DFT results

dielectric-dependent PBE0 run on GaN–a-Zn0.9Ga0.1O0.76N0.19 interface (remark: a learned potential made the glass) finished: theoretical band gap of the dielectric = 2.243 eV
dielectric-dependent PBE0 run on amorphous Sr0.8Hf0.2O1.2 on GaN (remark: a learned potential made the glass) finished: theoretical band gap of the dielectric = 4.815 eV
dielectric-dependent PBE0 run on Si–a-Al0.8Pr0.2O1.5 interface (remark: a learned potential made the glass; this method failed its lab check; 4f levels left out) finished: theoretical band gap of the dielectric = 6.724 eV
dielectric-dependent PBE0 run on GaN–a-Al2Sn2O7 interface (remark: a learned potential made the glass) finished: theoretical band gap of the dielectric = 4.338 eV
dielectric-dependent PBE0 run on GaN–a-Ti0.8Ta0.2O2.1 interface (remark: a learned potential made the glass) finished: theoretical band gap of the dielectric = 4.865 eV
dielectric-dependent PBE0 run on GaN–a-Zr0.8Ba0.2O1.8 interface (remark: a learned potential made the glass) finished: theoretical band gap of the dielectric = 5.974 eV
dielectric-dependent PBE0 run on 4H-SiC–a-Ta0.5Y0.5O1.45N0.36 interface (remark: a learned potential made the glass) finished: theoretical band gap of the dielectric = 4.650 eV
dielectric-dependent PBE0 run on GaN–a-Ga0.6Ba0.4O1.3 interface (remark: a learned potential made the glass) finished: theoretical band gap of the dielectric = 5.180 eV